Simulation summary

ScAu4Zn2Al (R-3m, rhombohedral), neutral Al-on-Sc antisite defect, pure-element reservoirs, 32-atom supercell / SOGGA (remark: doubtful: it includes the strain energy of another functional's geometry) / formation enthalpy: 1.71 eV
Al4N3P (P3m1, trigonal), Te incorporated on the P sublattice, 1-in-4 replacement / DFT-PBEsol / substitution energy E_sub: 1.84 eV
Mn3Zn2Ga2 (C2/m), (100) surface, 13.4 Å film / DFT-HSE06 (remark: doubtful: it includes the strain energy of another functional's geometry) / surface energy σ: 1.20 J/m2
Y5PtZn4(101) slab (P4/mmm, tetragonal), 3.5 Å thick layer / DFT-PBEsol / work function Φ: 3.50 eV
Ga2Al5P7 (Imm2, orthorhombic), neutral Al vacancy (site 3 of 3), 28-atom simulation cell / DFT-HSE06 (remark: doubtful: the moment doesn't fit the electron count, so bands are partly filled on this k-mesh) / calculated widest band gap in the vicinity of the Fermi level: 1.095 eV / calculated E_gap (HOMO-LUMO): 0.000 eV / net μ_spin per cell: 1.5 μ_B / maximum spin magnetic moment on a single atom: 0.317 μ_B
Cs2Pd3S4 (Fmmm) / DFT-PBEsol / calculated min. direct gap: 1.390 eV
K8Na3Tl13 (R-3m), Sr substituting for K (12-fold site), 1 in 8 / r2SCAN+SOC / substitution energy E_sub: -0.36 eV
Ca3SeC3(11-20) slab (P-6m2, hexagonal), 4.0 Å thick layer / DFT (LDA) / CBM depth below vacuum: 2.45 eV
Ba2MgS2I2(100) slab (I4/mmm, tetragonal), 7.4 Å thick layer / WC (remark: doubtful: it includes the strain energy of another functional's geometry) / surface energy σ: 0.55 J/m2
WC-type tungsten mononitride, Se incorporated on the N sublattice, 1-in-18 replacement / DFT-HSE06 (remark: doubtful: the cells may differ in a second way, such as a distortion that only some of them made, so their differences needn't come from the stated change) / density of states N(E) averaged over approximately EF ± 0.4 eV: 0.346 states/eV per atom
Sr3P2 (strontium phosphide) (P-3m1, trigonal), (10-10) slab, 17.6 Å thick layer / DFT-HSE06 / calculated min. direct gap: 0.488 eV
MnRhSb (F-43m, cubic), Si incorporated on the Sb sublattice, 1-in-8 replacement / DFT-PBEsol / substitution energy E_sub: 0.15 eV
AgAl(001) slab (Fd-3m, cubic), 6.0 Å thick layer / PET-OMat-S (machine-learned potential) / surface energy σ: 0.92 J/m2
In4N2PAs (P1) / OFR2 / density of states N(E) averaged over approximately EF ± 0.4 eV: 0.140 states/eV per atom
ZnPbTi4N2 (P-6m2, hexagonal), Al incorporated on the Ti sublattice (site 2 of 2), 1-in-16 replacement / rVV10 / substitution energy E_sub: 2.09 eV
NiAg2Cu4 (I4mm) / DFT-HSE06 / calculated energy band gap: 0.00 eV
ordered Mg0.5Cd0.5Se (P-4m2, tetragonal), As incorporated on the Se sublattice, 1-in-16 replacement / WC (remark: doubtful: it includes the strain energy of another functional's geometry) / substitution energy E_sub: 2.63 eV
Fe2Pt (Fd-3m, cubic) / DFT-r2SCAN / a: 6.778 Å
Y2CS(11-20) slab (P63/mmc, hexagonal), 3.7 Å thick layer / DFT-HSE06 / surface energy σ: 1.16 J/m2
AgGeTaO5 (C2/c, monoclinic), neutral Ag vacancy, pure-element reservoirs, 32-atom supercell / optPBE-vdW (remark: doubtful: it includes the strain energy of another functional's geometry) / formation enthalpy: 0.68 eV
MoOI2Cl2 (P1, triclinic) / revTPSS (remark: doubtful: it includes the strain energy of another functional's geometry) / energy relative to the composition-weighted average of MoOCl4 and MoOI4 in their I4 forms: -1.413 meV atom⁻¹
ordered Ga0.4Al0.6Sb(100) slab (I-4m2, tetragonal), 4.3 Å thick layer / DFT-PBEsol / surface energy σ: 0.51 J/m2
Ga7AlN5P3 (Pm, monoclinic), As incorporated on the N sublattice (site 1 of 5), 1-in-10 replacement / DFT-r2SCAN / calculated E_gap (HOMO-LUMO): 0.000 eV
Si2Te3 (P-31m), sheet, 2 layers / DFT-HSE06 / density of states N(E) averaged over approximately EF ± 0.2 eV: 0.325 states/eV per atom
TaMoNiAl(110) slab (F-43m, cubic), 10.8 Å thick layer / DFT-PBEsol / calculated energy band gap: 0.00 eV
ordered Ba0.5Ca0.5AuAs(11-20) slab (P-3m1, trigonal), 11.1 Å thick layer / DFT-PBEsol / work function Φ: 3.52 eV
K2NbCl6 (potassium hexachloroniobate(IV)) (P-3m1, trigonal) / DFT (LDA) (remark: doubtful: it includes the strain energy of another functional's geometry) / ΔEf: -1.79 eV atom⁻¹ [experiment: K2NbCl6 (Fm-3m): formation enthalpy = -1594 kJ/mol, or -1.836 eV/atom]
Ca2Pd3Bi (R-3m, rhombohedral), neutral Pd-on-Bi antisite defect, 24-atom simulation cell / DFT-PBEsol / density of states N(E) averaged over approximately EF ± 0.4 eV: 0.434 states/eV per atom
Ta3Pd(100) slab (Cmmm, orthorhombic), 5.2 Å thick layer / HSE12s / density of states N(E) averaged over approximately EF ± 0.2 eV: 0.808 states/eV per atom
FeCoNiAl (F-43m, cubic), neutral Al-on-Fe antisite defect, 32-atom simulation cell / DFT-HSE06 / density of states N(E) averaged over approximately EF ± 0.4 eV: 0.187 states/eV per atom / electron spin polarization in an energy window around EF: 13.96 % / net μ_spin per cell: 43 μ_B / maximum spin magnetic moment on a single atom: 3.505 μ_B
RuAsSe (P21/c, monoclinic), Br incorporated on the Se sublattice, 1-in-12 replacement / DFT-r2SCAN / net μ_spin per cell: 1 μ_B / maximum spin magnetic moment on a single atom: 0.346 μ_B
AuNiSb(110) slab (F-43m, cubic), 4.2 Å thick layer / HISS+SOC / calculated energy band gap: 0.00 eV